Relaxed structures from a DFT study of As on Ga's site at the P core of the 30° Shockley partial in GaP (F-43m)

They can include metastable forms and reference structures, such as a clean host or a free molecule. Learned potentials proposed many of the starting structures, and made any amorphous part.

The defect in the dipole's cell (AsGa287P288, charge -2), relaxed in r2SCAN:
576
Lattice="20.6184 -18.908 0.9328 19.5518 18.908 -0.8187 0 0 15.4207" pbc="T T T"
P 12.017 9.073 -0.364
Ga 27.625 9.859 -0.269
P 16.523 5.896 -0.186
Ga 25.437 6.685 -0.194
P 18.743 9.036 -0.159
P 25.415 9.043 -0.196
Ga 14.262 9.835 -0.233
P 14.292 12.2 -0.202
Ga 23.275 3.534 -0.093
P 23.219 5.893 -0.145
Ga 18.754 6.674 -0.149
Ga 20.972 9.824 -0.15
P 20.989 12.185 -0.113
Ga 16.536 12.974 -0.125
Ga 23.216 12.981 -0.138
P 23.267 15.34 -0.061
Ga 21.169 0.385 0.047
P 16.601 15.333 -0.038
Ga 18.846 16.132 -0.009
Ga 14.501 0.398 0.078
P 16.881 -3.549 0.218
Ga 25.824 -2.742 0.227
P 12.29 -0.387 0.201
Ga 12.421 -2.762 0.348
Ga 10.293 -5.932 0.445
P 10.253 -3.597 0.44
P 30.427 -3.441 0.384
Ga 30.409 -5.828 0.472
P 8.074 -6.708 0.582
Ga 5.943 -2.757 0.708
Ga 32.697 -2.7 0.826
P 6.105 -0.394 0.878
Ga 3.907 0.398 0.924
P 39.639 -0.409 1.078
Ga 37.441 0.393 1.13
P 32.869 -0.355 1.232
P 4.079 2.766 1.151
Ga 6.347 3.533 1.211
P 6.391 5.908 1.308
P 10.837 2.845 1.401
Ga 33.164 3.6 1.444
P 33.202 5.947 1.481
Ga 8.638 6.687 1.462
Ga 10.893 9.87 1.544
P 30.95 2.886 1.61
P 13.141 5.905 1.629
Ga 28.755 6.736 1.612
P 28.74 9.08 1.635
Ga 13.098 3.536 1.669
P 26.555 5.905 1.724
Ga 15.38 6.675 1.723
P 15.384 9.042 1.707
Ga 24.306 9.83 1.741
P 9.23 -0.47 1.82
P 17.699 2.738 1.827
P 24.398 2.749 1.836
Ga 19.923 3.525 1.844
Ga 26.607 3.544 1.775
P 19.875 5.886 1.786
Ga 22.099 6.675 1.782
P 22.083 9.035 1.774
Ga 17.621 9.822 1.765
P 17.646 12.185 1.803
P 24.316 12.188 1.776
Ga 19.881 12.974 1.824
P 28.884 -0.387 1.88
Ga 24.527 0.391 1.934
P 19.942 15.335 1.907
Ga 22.179 16.139 1.888
P 15.607 -0.414 2.027
P 22.317 -0.404 1.972
Ga 17.819 0.38 1.983
P 18.014 -16.146 2.127
Ga 20.24 -15.35 2.095
P 20.232 -3.548 2.112
Ga 15.751 -2.771 2.142
Ga 22.453 -2.761 2.11
P 20.301 -12.987 2.169
Ga 15.867 -12.19 2.226
Ga 22.534 -12.2 2.176
P 22.553 -9.836 2.204
Ga 24.79 -9.053 2.242
Ga 18.091 -9.05 2.209
P 18.069 -6.693 2.195
P 24.779 -6.688 2.218
Ga 20.29 -5.906 2.176
P 26.972 -3.53 2.195
Ga 29.204 -2.705 2.235
As 11.313 0.49 2.229
Ga 30.938 0.628 2.241
P 15.872 -9.837 2.251
Ga 13.609 -5.935 2.271
Ga 27.014 -5.891 2.282
P 13.556 -3.589 2.252
P 29.275 -9.84 2.374
Ga 11.409 -9.05 2.363
P 11.386 -6.698 2.379
P 31.535 -6.656 2.435
Ga 9.243 -2.726 2.409
Ga 6.983 -5.916 2.533
Ga 33.789 -5.907 2.648
P 7.03 -3.567 2.603
P 33.843 -3.545 2.735
Ga 36.111 -2.779 2.83
P 2.787 -0.399 2.85
Ga 7.329 0.407 2.835
Ga 0.578 0.398 2.912
P 36.337 -0.42 3.036
Ga 34.145 0.359 3.131
P 7.471 2.756 3.163
P 34.249 2.748 3.328
Ga 9.756 3.469 3.368
P 9.765 5.859 3.425
Ga 32.093 6.725 3.422
Ga 29.882 3.698 3.548
P 29.854 6.02 3.54
Ga 12.002 6.668 3.537
P 12.013 9.051 3.499
P 14.274 2.688 3.646
Ga 14.256 9.828 3.623
Ga 27.627 9.83 3.585
P 27.722 2.76 3.695
Ga 16.518 3.493 3.721
P 16.503 5.866 3.665
P 23.22 5.889 3.706
Ga 18.738 6.657 3.705
Ga 25.438 6.682 3.657
P 18.734 9.023 3.694
P 25.411 9.036 3.658
Ga 20.965 9.816 3.705
P 14.282 12.198 3.655
P 20.985 12.179 3.742
Ga 16.527 12.971 3.732
Ga 23.214 12.975 3.718
Ga 27.797 0.377 3.823
P 21.06 2.74 3.778
Ga 23.274 3.53 3.757
P 16.586 15.333 3.825
P 23.267 15.337 3.797
Ga 18.831 16.131 3.845
P 18.986 -0.407 3.903
P 25.602 -0.401 3.899
Ga 21.191 0.383 3.884
P 21.344 -16.14 4.013
Ga 23.589 -15.35 4.019
Ga 19.104 -2.764 4.028
Ga 14.44 0.319 3.961
Ga 16.907 -15.355 4.07
P 16.965 -12.992 4.137
P 23.648 -12.984 4.104
Ga 19.188 -12.201 4.104
P 19.203 -9.839 4.132
Ga 21.43 -9.052 4.128
P 21.413 -6.692 4.111
Ga 16.948 -5.915 4.124
Ga 23.643 -5.909 4.131
P 16.895 -3.559 4.062
P 23.587 -3.549 4.059
Ga 25.814 -2.751 4.089
Ga 25.894 -12.203 4.162
P 25.917 -9.831 4.183
Ga 14.76 -9.064 4.19
P 14.739 -6.718 4.186
P 28.169 -6.656 4.236
P 30.44 -3.439 4.235
P 12.325 -0.692 4.196
P 12.54 -9.841 4.26
Ga 28.159 -9.036 4.281
Ga 10.265 -5.933 4.334
Ga 30.413 -5.828 4.326
Ga 12.492 -2.966 4.271
P 8.061 -6.734 4.443
P 10.238 -3.578 4.373
Ga 5.95 -2.776 4.561
Ga 32.731 -2.732 4.668
P 6.147 -0.41 4.726
Ga 31.004 0.624 4.722
Ga 3.93 0.398 4.786
P 39.601 -0.407 4.929
Ga 37.396 0.394 5.002
P 4.084 2.766 5.013
P 33.052 -0.412 5.076
Ga 6.343 3.545 5.082
P 6.39 5.912 5.17
Ga 33.183 3.604 5.275
P 33.207 5.949 5.328
Ga 8.645 6.665 5.324
P 10.926 2.604 5.416
P 30.984 2.869 5.425
Ga 10.891 9.864 5.4
P 13.135 5.852 5.491
Ga 28.75 6.733 5.495
P 28.739 9.071 5.503
Ga 13.158 3.467 5.556
Ga 26.598 3.544 5.611
P 19.874 5.882 5.638
P 26.549 5.903 5.579
Ga 15.373 6.651 5.577
Ga 22.098 6.667 5.633
P 15.376 9.022 5.56
P 22.075 9.025 5.629
Ga 17.614 9.809 5.618
Ga 24.297 9.809 5.597
P 24.293 12.163 5.636
P 29.058 -0.338 5.726
P 17.702 2.734 5.669
P 24.39 2.748 5.691
Ga 19.925 3.523 5.69
P 17.641 12.173 5.654
Ga 19.874 12.967 5.676
Ga 22.162 16.136 5.739
P 15.686 -0.43 5.847
P 22.297 -0.407 5.835
Ga 17.874 0.378 5.819
Ga 24.496 0.39 5.811
P 19.93 15.328 5.755
P 18.002 -16.145 5.984
Ga 20.232 -15.349 5.95
P 20.296 -12.985 6.024
Ga 22.53 -12.197 6.031
Ga 20.288 -5.907 6.032
P 20.23 -3.549 5.969
P 26.991 -3.512 6.047
Ga 15.793 -2.788 5.997
Ga 22.449 -2.763 5.966
Ga 11.193 0.281 6.041
Ga 15.871 -12.19 6.079
P 15.873 -9.839 6.111
P 22.552 -9.832 6.059
Ga 18.09 -9.051 6.065
Ga 24.789 -9.048 6.1
P 18.069 -6.694 6.052
P 24.784 -6.68 6.074
Ga 27.022 -5.878 6.137
P 13.636 -3.684 6.15
Ga 29.231 -2.674 6.084
P 29.277 -9.856 6.231
Ga 11.422 -9.101 6.204
P 11.419 -6.766 6.205
Ga 13.646 -6.01 6.158
P 31.53 -6.661 6.292
Ga 6.958 -5.968 6.394
Ga 9.176 -2.905 6.399
Ga 33.782 -5.909 6.512
P 6.957 -3.626 6.481
P 33.828 -3.545 6.612
Ga 36.091 -2.768 6.693
P 2.754 -0.401 6.678
Ga 0.558 0.399 6.741
Ga 7.084 0.386 6.755
P 36.266 -0.403 6.92
Ga 34.057 0.42 7.046
P 7.457 2.726 7.021
P 9.169 -0.618 7.107
P 34.233 2.785 7.193
Ga 9.766 3.419 7.283
P 9.765 5.823 7.279
Ga 32.093 6.704 7.28
Ga 29.888 3.588 7.384
P 29.871 5.942 7.389
Ga 12.002 6.652 7.391
P 12.011 9.038 7.35
Ga 27.623 9.831 7.444
P 14.36 2.726 7.526
P 27.701 2.773 7.541
P 16.524 5.888 7.521
Ga 25.435 6.674 7.515
P 25.41 9.029 7.515
Ga 14.255 9.816 7.476
P 14.284 12.185 7.507
Ga 27.871 0.422 7.618
P 21.059 2.741 7.632
Ga 16.58 3.526 7.582
Ga 23.275 3.531 7.613
P 23.216 5.888 7.562
Ga 18.753 6.669 7.559
P 18.736 9.029 7.55
Ga 20.964 9.815 7.561
P 20.972 12.174 7.598
Ga 16.527 12.965 7.583
Ga 23.196 12.964 7.577
P 25.655 -0.388 7.728
P 16.589 15.326 7.669
P 23.222 15.321 7.654
Ga 18.83 16.129 7.697
P 18.985 -0.407 7.772
Ga 14.624 0.379 7.766
Ga 21.186 0.383 7.752
P 21.338 -16.141 7.866
Ga 16.903 -15.349 7.93
Ga 23.582 -15.346 7.876
P 16.909 -3.562 7.932
P 23.592 -3.54 7.912
Ga 19.113 -2.764 7.891
Ga 25.82 -2.739 7.935
P 12.477 -0.465 7.881
P 16.961 -12.987 7.997
P 23.643 -12.982 7.957
Ga 19.184 -12.198 7.96
Ga 25.89 -12.208 8.024
P 19.201 -9.836 7.99
P 25.915 -9.835 8.04
Ga 21.428 -9.048 7.983
P 21.414 -6.687 7.967
Ga 16.955 -5.92 7.987
Ga 23.644 -5.901 7.985
Ga 12.504 -2.833 8.026
P 12.539 -9.86 8.123
Ga 14.763 -9.09 8.064
Ga 28.158 -9.043 8.132
P 14.755 -6.747 8.077
P 28.166 -6.661 8.09
P 30.426 -3.443 8.095
Ga 10.327 -6.073 8.169
Ga 30.407 -5.83 8.182
P 10.354 -3.764 8.19
P 8.074 -6.74 8.297
Ga 5.882 -2.784 8.429
Ga 32.697 -2.7 8.535
P 5.925 -0.416 8.613
Ga 3.774 0.412 8.663
P 39.615 -0.411 8.77
Ga 37.423 0.393 8.829
P 32.871 -0.355 8.942
P 4.061 2.768 8.873
Ga 6.343 3.519 8.951
P 6.385 5.893 9.027
Ga 33.164 3.598 9.157
P 33.201 5.945 9.197
Ga 8.642 6.653 9.175
P 10.981 2.678 9.297
P 30.95 2.885 9.322
P 13.155 5.885 9.347
Ga 28.756 6.726 9.324
P 28.746 9.068 9.348
Ga 10.89 9.859 9.251
P 9.227 -0.624 9.39
Ga 13.203 3.515 9.417
P 26.554 5.901 9.435
Ga 15.391 6.671 9.435
P 15.382 9.036 9.418
P 17.721 2.745 9.536
P 24.396 2.749 9.547
Ga 26.606 3.541 9.486
P 19.881 5.889 9.495
Ga 22.104 6.674 9.491
P 22.08 9.031 9.484
Ga 17.618 9.817 9.475
Ga 24.303 9.818 9.451
P 17.636 12.179 9.513
P 24.303 12.172 9.486
Ga 19.868 12.967 9.536
P 28.884 -0.385 9.591
Ga 24.526 0.391 9.648
Ga 19.939 3.53 9.551
P 19.914 15.327 9.617
Ga 22.141 16.132 9.604
P 15.692 -0.408 9.729
P 22.317 -0.402 9.689
Ga 11.323 0.354 9.742
Ga 17.881 0.389 9.693
P 18.004 -16.147 9.835
Ga 20.228 -15.346 9.803
P 20.237 -3.546 9.832
Ga 22.456 -2.759 9.824
P 20.293 -12.984 9.878
Ga 15.868 -12.197 9.947
Ga 22.525 -12.195 9.885
P 22.547 -9.832 9.913
Ga 18.091 -9.051 9.926
P 18.073 -6.693 9.917
P 24.775 -6.684 9.927
Ga 20.292 -5.905 9.892
P 26.968 -3.523 9.902
Ga 15.791 -2.767 9.852
Ga 29.203 -2.703 9.944
P 15.876 -9.845 9.984
Ga 24.783 -9.048 9.953
Ga 13.627 -5.937 9.992
Ga 27.009 -5.882 9.986
P 13.597 -3.579 9.963
Ga 30.94 0.628 9.953
P 29.276 -9.864 10.078
Ga 11.432 -9.109 10.076
P 11.432 -6.777 10.093
P 31.532 -6.664 10.143
Ga 9.22 -2.91 10.061
Ga 6.97 -5.946 10.243
P 6.985 -3.6 10.308
Ga 33.786 -5.912 10.357
P 33.84 -3.549 10.445
Ga 36.108 -2.78 10.541
Ga 7.232 0.332 10.487
P 2.682 -0.407 10.565
Ga 0.505 0.402 10.622
P 36.338 -0.421 10.748
Ga 34.146 0.359 10.843
P 7.505 2.689 10.863
P 34.247 2.748 11.042
P 9.767 5.847 11.132
Ga 32.097 6.723 11.146
Ga 9.784 3.444 11.157
Ga 12.005 6.667 11.247
P 12.013 9.05 11.205
Ga 29.883 3.698 11.261
P 29.856 6.021 11.255
Ga 14.257 9.829 11.334
Ga 27.634 9.839 11.294
P 14.357 2.745 11.39
P 27.721 2.761 11.408
Ga 16.581 3.533 11.443
P 16.528 5.894 11.379
P 23.224 5.892 11.418
Ga 18.758 6.674 11.416
Ga 25.442 6.685 11.368
P 18.742 9.035 11.405
P 25.418 9.04 11.368
Ga 20.97 9.821 11.416
P 14.281 12.198 11.366
Ga 16.526 12.971 11.445
Ga 23.208 12.975 11.428
Ga 27.798 0.379 11.536
P 21.065 2.745 11.492
Ga 23.278 3.533 11.47
P 20.983 12.181 11.451
P 16.582 15.332 11.538
P 23.251 15.332 11.497
P 18.988 -0.399 11.638
P 25.601 -0.399 11.613
Ga 14.535 0.39 11.618
Ga 21.195 0.388 11.608
Ga 18.826 16.131 11.564
P 21.323 -16.139 11.722
Ga 23.566 -15.341 11.733
Ga 19.108 -2.757 11.748
P 12.348 -0.403 11.743
Ga 16.905 -15.358 11.784
P 23.636 -12.977 11.811
Ga 19.187 -12.201 11.818
P 19.203 -9.839 11.848
Ga 21.43 -9.051 11.841
P 21.414 -6.69 11.826
Ga 16.95 -5.904 11.844
Ga 23.643 -5.905 11.843
P 16.897 -3.546 11.791
P 23.588 -3.546 11.773
Ga 25.815 -2.749 11.801
P 16.966 -12.996 11.855
Ga 25.884 -12.205 11.874
P 25.913 -9.83 11.888
Ga 14.757 -9.047 11.915
P 14.736 -6.691 11.92
P 28.166 -6.645 11.933
P 30.44 -3.436 11.943
Ga 12.457 -2.767 11.868
P 12.545 -9.844 11.995
Ga 28.151 -9.02 11.968
Ga 10.306 -5.964 12.004
Ga 30.412 -5.824 12.031
P 10.288 -3.628 12.005
P 8.08 -6.724 12.146
Ga 5.919 -2.754 12.272
Ga 32.733 -2.732 12.378
P 6.031 -0.395 12.408
Ga 31.007 0.624 12.434
Ga 3.853 0.397 12.467
P 39.589 -0.409 12.662
Ga 37.388 0.391 12.724
P 4.066 2.763 12.708
P 33.057 -0.412 12.789
Ga 6.343 3.504 12.78
P 6.387 5.893 12.861
Ga 33.184 3.605 12.992
Ga 8.619 6.725 12.991
P 30.985 2.869 13.138
P 33.209 5.951 13.051
Ga 10.891 9.877 13.102
P 9.079 -0.554 13.237
P 10.948 2.728 13.161
P 13.154 5.897 13.203
Ga 28.752 6.746 13.206
P 28.743 9.088 13.215
Ga 13.179 3.525 13.274
Ga 26.6 3.55 13.324
P 26.552 5.911 13.292
Ga 15.39 6.677 13.29
Ga 22.104 6.675 13.345
P 15.387 9.043 13.272
P 22.082 9.034 13.339
Ga 17.624 9.821 13.33
Ga 24.304 9.823 13.306
P 24.307 12.177 13.339
P 29.061 -0.337 13.437
P 17.714 2.749 13.396
P 24.391 2.751 13.405
Ga 19.936 3.53 13.409
P 19.881 5.89 13.352
P 17.648 12.183 13.366
Ga 19.881 12.973 13.389
Ga 17.845 0.392 13.546
Ga 24.496 0.392 13.527
P 19.941 15.333 13.468
Ga 22.176 16.139 13.452
P 15.635 -0.395 13.581
P 22.296 -0.404 13.557
Ga 11.118 0.382 13.639
P 17.999 -16.149 13.698
Ga 20.227 -15.349 13.665
P 20.296 -12.986 13.737
Ga 22.529 -12.195 13.744
Ga 20.289 -5.905 13.747
P 20.229 -3.546 13.687
Ga 15.763 -2.754 13.707
Ga 22.449 -2.76 13.682
Ga 15.871 -12.186 13.794
P 15.873 -9.832 13.826
P 22.554 -9.831 13.77
Ga 18.092 -9.047 13.78
Ga 24.791 -9.046 13.808
P 18.068 -6.689 13.769
P 24.787 -6.679 13.783
Ga 13.607 -5.893 13.846
Ga 27.024 -5.878 13.843
P 13.556 -3.528 13.819
P 26.994 -3.511 13.757
Ga 29.233 -2.673 13.794
P 29.266 -9.813 13.913
Ga 11.421 -9.062 13.928
P 11.407 -6.718 13.932
Ga 9.18 -2.757 13.931
P 31.531 -6.651 13.998
Ga 6.971 -5.931 14.093
Ga 33.785 -5.904 14.222
P 6.987 -3.593 14.16
P 33.83 -3.541 14.324
Ga 36.094 -2.767 14.408
P 2.77 -0.4 14.406
Ga 7.293 0.357 14.385
Ga 0.573 0.398 14.469
P 36.27 -0.404 14.645
P 7.472 2.737 14.712
Ga 34.061 0.418 14.763
P 34.236 2.782 14.907
Ga 9.696 3.618 14.925
P 9.737 5.971 14.937
Ga 32.089 6.725 14.995
Ga 29.889 3.594 15.094
P 29.871 5.951 15.099
Ga 12 6.696 15.092
P 14.336 2.751 15.245
Ga 27.874 0.424 15.328
P 27.704 2.776 15.252
Ga 16.564 3.532 15.3
P 25.66 -0.389 15.439
P 21.059 2.743 15.351
P 18.958 -0.403 15.491
P 21.343 -16.141 15.574
Ga 16.906 -15.351 15.644
Ga 23.587 -15.349 15.581
P 23.596 -3.542 15.623
Ga 19.093 -2.761 15.601
P 16.965 -12.988 15.707
P 23.648 -12.983 15.666
Ga 19.189 -12.2 15.673
Ga 25.897 -12.211 15.72
P 19.206 -9.837 15.7
P 25.918 -9.836 15.744
Ga 21.433 -9.05 15.695
P 21.418 -6.689 15.678
Ga 16.941 -5.907 15.694
Ga 23.648 -5.903 15.696
P 12.529 -9.831 15.843
Ga 14.75 -9.054 15.758
Ga 28.157 -9.035 15.838
P 14.727 -6.701 15.755
P 28.167 -6.656 15.799
